Computed values

Formula & Symmetry & Theory & Remark & E$_f$ [eV per atom] & expt. \\
\hline
Ni$_3$Sn & P6$_3$/mmc, No. 194 & DFT-PBEsol & doubtful: it includes the strain energy of another functional's geometry & -0.20 & formation enthalpy = -93.8 kJ/mol (LT, 298 K) \\
chalcopyrite MgSiN$_2$ & - & TPSS & doubtful: it includes the strain energy of another functional's geometry & -1.23 & - \\